Computed values

With DFT-HSE06, we obtain for Nb₂Ir₃Ru₃ (P-6m2) (superlattice with 1/1 periodicity) (remark: doubtful: it includes the strain energy of another functional's geometry) a formation energy of -0.52 eV per atom. Calculations on CuAgO₃ (C2) (superlattice with 1/1 periodicity) with MACE-MPA-0+D3(BJ) (machine-learned potential) yield a formation energy of -0.31 eV per atom. With DFT-PBEsol, we obtain for Hf₃Ti₃Te₄Se₂ (R32) (superlattice with 2/2 periodicity) a formation energy of -0.87 eV per atom. Calculations on LaSc₃As₂P₂ (Cmm2) (superlattice with 2/2 periodicity) with DFT-PBEsol yield a formation energy of -1.42 eV per atom. Calculations on LiPdCu₆ (P4/mmm) (superlattice with 1/1 periodicity) with DFT-PBEsol yield a formation energy of -0.06 eV per atom. Calculations on MgPd₃ (Pmmn) with DFT-HSE06 (remark: doubtful: it includes the strain energy of another functional's geometry) yield a formation energy of -0.61 eV per atom. Calculations on MnCoN2 (P-4m2) (1 + 1 superlattice) with DFT-HSE06 (remark: doubtful: it includes the strain energy of another functional's geometry) yield a formation energy of 0.46 eV per atom. Calculations on Ba₄Pt₂AuZn (P-6m2) with BLYP (remark: doubtful: it includes the strain energy of another functional's geometry) yield a formation energy of -0.73 eV per atom. Calculations on In₂SeSH₂ (P1) (superlattice with 1/1 periodicity) with MS0 (remark: doubtful: it includes the strain energy of another functional's geometry) yield a formation energy of -0.37 eV per atom. With DFT-r2SCAN, we obtain for Li₂GeSe₃ (Cc) (remark: doubtful: it includes the strain energy of another functional's geometry) a formation energy of -0.92 eV per atom. As measured, Fe2C (phase not stated) has a formation enthalpy of 20.6 kJ/mol (298 K). Calculations on Fe2C (Pnnm) with PET-OMat-S (machine-learned potential) yield a formation energy of 0.01 eV per atom. With DFT-PBEsol, we obtain for Ag₂AlGaO₄ (R-3m) (superlattice with 1/1 periodicity) a formation energy of -1.65 eV per atom. Calculations on CaYSeS (P4mm) (superlattice with 4/4 periodicity) with DFT-r2SCAN yield a formation energy of -2.25 eV per atom. Calculations on Sc₄SnGeS₂ (P2/c) (superlattice with 2/2 periodicity) with DFT-PBEsol yield a formation energy of -1.34 eV per atom. Calculations on Tl₂Ag₂SeS (P4mm) (superlattice with 1/1 periodicity) with DFT-HSE06 yield a formation energy of -0.28 eV per atom. Calculations on Pb₂HfZrO₆ (Amm2) (superlattice with 1/1 periodicity) with MACE-MPA-0+D3(BJ) (machine-learned potential) yield a formation energy of -2.71 eV per atom. With DFT-PBEsol, we obtain for cubic antiperovskite Sr3SiO (Pm-3m) a formation energy of -1.37 eV per atom. With DFT-PBEsol, we obtain for Ag4Pb2Se3S3 (Cm) (2 + 2 superlattice) a formation energy of -0.08 eV per atom. Calculations on Cr₄BC (P4/nbm) (superlattice with 1/1 periodicity) with DFT-PBEsol yield a formation energy of -0.24 eV per atom. Calculations on MgZnPb₂Bi₄ (P4/mmm) (superlattice with 1/1 periodicity) with DFT-PBEsol yield a formation energy of 0.04 eV per atom. With DFT (LDA), we obtain for PbMgSnTe3 (P3m1) (remark: doubtful: it includes the strain energy of another functional's geometry) a formation energy of -0.47 eV per atom. With SevenNet-0 (machine-learned potential), we obtain for Ti₂ON (P4/mmm) a formation energy of -2.08 eV per atom. With TM, we obtain for NdReGe (P4/nmm) (remark: doubtful: it includes the strain energy of another functional's geometry) a formation energy of -0.37 eV per atom. Calculations on TiTaMo4 (F-43m) with r2SCAN+rVV10 (remark: doubtful: it includes the strain energy of another functional's geometry) yield a formation energy of 0.01 eV per atom. With AM05, we obtain for LiNaTa₂Se₆ (Amm2) (remark: doubtful: it includes the strain energy of another functional's geometry) a formation energy of -0.63 eV per atom. With MACE-MPA-0 (machine-learned potential), we obtain for ErIrSi3 (I4mm) a formation energy of -0.76 eV per atom. Calculations on TaSe₂ (R-3m) with r2SCAN-L (remark: doubtful: it includes the strain energy of another functional's geometry) yield a formation energy of -0.85 eV per atom. With rev-vdW-DF2, we obtain for Sc2InAlN4 (Pm) (remark: doubtful: it includes the strain energy of another functional's geometry) a formation energy of -1.28 eV per atom. With DFT-HSE06, we obtain for Mg₃ZnSeSTe₂ (Pm) (superlattice with 2/2 periodicity) a formation energy of -1.10 eV per atom. With DFT-PBEsol, we obtain for Mg₂Sn₂SbPAs₂ (P1) (superlattice with 2/2 periodicity) a formation energy of -0.21 eV per atom. Calculations on TaRuCoAl (F-43m) with DFT-PBEsol yield a formation energy of -0.53 eV per atom. With DFT-PBEsol, we obtain for Sr₂FeRuO₆ (Fm-3m) (remark: doubtful) a formation energy of -2.00 eV per atom.